tetragonal Pt2CuAl (space group P4/mmm), Au at the Cu position (Au_Cu), 1 in 8
functional: GGA-PBEsol
energy of substitution: 0.68 eV

monoclinic CoTi2S4 (space group C2/m), (0 0 1)-oriented surface, 5.1 Å film
functional: HISS
WF: 5.36 eV

MgAgAs-type LuPtSb, (1 1 0)-oriented surface, 6.8 Å film
functional: GGA-PBEsol
calculated energy gap: 0.00 eV

trigonal Sr3HfFe2O9 (space group P-3m1), neutral Fe vacancy (V_Fe), 45-atom cell
functional: r²SCAN
total spin moment m_s of the cell: 16 Bohr magnetons
highest spin magnetic moment among all atomic sites: 2.773 Bohr magnetons

MgZrPd2 (space group Fm-3m), (110) surface, 11.4 Å film
functional: r2SCAN+D3(BJ)-ATM
E_surf: 1.62 J m⁻²

MnSnSe4, neutral Se vacancy (V_Se) (next to 1 Mn and 2 Sn) in a sheet, 36-atom cell
functional: HSE
near-Fermi-level density of states (DOS, window half-width ≈ 0.4 eV): 0.148 states/eV per atom
spin polarisation in the vicinity of the Fermi level: 29.09 %
highest spin magnetic moment among all atomic sites: 3.793 Bohr magnetons

tetragonal Cd4ZnTe5 (space group I-4), (1 0 0)-oriented surface, 20.2 Å film
functional: HSE
calculated energy gap: 1.52 eV
expt.: Cd0.8Zn0.2Te (alloy, F-43m): optical gap = 1.57 eV (300 K, transmission cut-on energy, optical transmission)

trigonal RhCo (space group P-3m1), (10-10)-oriented surface, 4.5 Å film
functional: HSE
remark: doubtful: the cells may be in different spin or electronic states, so their differences needn't come from the stated change
net magnetization: 1.69 μB per atom

ZnAl2Se4 (space group I-42m), Sn substituting for Al, 1 in 10
functional: GAM
energy of substitution: 0.64 eV

trigonal Fe2Si (space group P-3m1)
functional: GGA-PBEsol
near-Fermi-level density of states (DOS, window half-width ≈ 0.2 eV): 0.572 states/eV per atom
spin polarisation in the vicinity of the Fermi level: 54.58 %
highest spin magnetic moment among all atomic sites: 2.552 Bohr magnetons

full-Heusler ScPd2Pb, (1 1 0)-oriented surface, 7.0 Å film
functional: r²SCAN
WF: 4.10 eV

RuTlF6 (space group R-3m), (11-20) surface, 3.9 Å film
functional: SevenNet-0 (machine-learned potential)
E_surf: 0.09 J m⁻²

monoclinic BaSb3 (space group C2/m)
functional: r2SCAN+SOC
near-Fermi-level density of states (DOS, window half-width ≈ 0.4 eV): 0.161 states/eV per atom

tetragonal Pb5Se2Te3 (space group I4/mmm)
functional: r²SCAN
volume per atom: 32.8 Å³/atom

stannite-type Cu2ZnSnSe4, Fe at the Cu position (Fe_Cu), 1 in 10
functional: r2SCAN+rVV10
total spin moment m_s of the cell: 3.088 Bohr magnetons
highest spin magnetic moment among all atomic sites: 3.024 Bohr magnetons

Ni2GaGe2 (space group Pmmn)
functional: r²SCAN
enthalpy of formation: -0.18 eV/atom

tetragonal BaAl2Sn2 (space group P4/nmm), (1 0 0)-oriented surface, 7.6 Å film
functional: rev-vdW-DF2
WF: 3.80 eV

antiperovskite Ni3InN, Al at the In position (Al_In), 1 in 8
functional: r²SCAN
energy of substitution: -0.63 eV

tetragonal LaBiO2Te (space group I4mm), neutral Bi antisite on the La site (Bi_La), 25-atom cell, from the pure elements
functional: GGA-PBEsol
E_form: 5.16 eV

tetragonal Fe2Co2Ni (space group I4mm)
functional: EAM (force field)
elastic constant C44: 102.2 GPa
ν_VRH: 0.349
aggregate compressional wave velocity V_P: 5.068 km s⁻¹
v_t (polycrystal): 2.443 km s⁻¹
Debye temperature (elastic): 364.5 K

triclinic Pt2Pd8Sn (space group P-1), neutral Sn antisite on the Pt site (Sn_Pt), 33-atom cell
functional: r2SCAN+SOC
near-Fermi-level density of states (DOS, window half-width ≈ 0.4 eV): 0.915 states/eV per atom

monoclinic Ni3Si4 (space group C2/m), (0 0 1)-oriented surface, 17.9 Å film
functional: LDA
remark: doubtful: it includes the strain energy of another functional's geometry
E_surf: 1.82 J m⁻²

hexagonal Ti2TaZn6 (space group P6/mmm), (10-10)-oriented surface, 12.6 Å film
functional: HSEsol
remark: doubtful: it includes the strain energy of another functional's geometry
E_surf: 1.89 J m⁻²

rhombohedral CoNi2Al4 (space group R-3m)
functional: HSE
near-Fermi-level density of states (DOS, window half-width ≈ 0.2 eV): 0.139 states/eV per atom

cubic Nb3Pd (space group Pm-3n), neutral H at an interstitial site (H_i), 32-atom cell, Nb-rich
functional: GGA-PBEsol
E_form: -0.21 eV

orthorhombic Na2PtSe2 (space group Cmc2_1), Li at the Na position (Li_Na) (8-fold site), 1 in 12
functional: evGW0@r2SCAN
calculated width of the largest electronic gap close to E_F: 2.150 eV
calculated energy gap between occupied and unoccupied states: 2.150 eV

tetragonal MgHfNi2Bi2 (space group I-42d), (1 1 0)-oriented surface, 4.4 Å film
functional: MS1
calculated lowest direct band-gap energy E_dir: 0.177 eV

rhombohedral Ta7Rh6 (space group R-3m), (10-11)-oriented surface, 4.4 Å film
functional: MVS
WF: 4.15 eV

NbS2, 2D sheet
functional: HSE
remark: doubtful: this k-mesh is coarse for a metal
WF: 5.27 eV

La6SbBi5 (space group C2/m), (010) surface, 13.9 Å film
functional: r2SCAN+D4
remark: doubtful: it includes the strain energy of another functional's geometry
E_surf: 1.01 J m⁻²

tetragonal TiRh3In2 (space group P4/mmm)
functional: GGA-PBEsol
elastic constant C33: 211.4 GPa
elastic constant C44: 83.07 GPa
ν_VRH: 0.345
aggregate compressional wave velocity V_P: 5.066 km s⁻¹
v_t (polycrystal): 2.464 km s⁻¹
Debye temperature (elastic): 329.1 K

orthorhombic GaAlAsSb (space group Pmm2), (0 1 0)-oriented surface, 14.6 Å film
functional: GGA-PBEsol
calculated lowest direct band-gap energy E_dir: 0.777 eV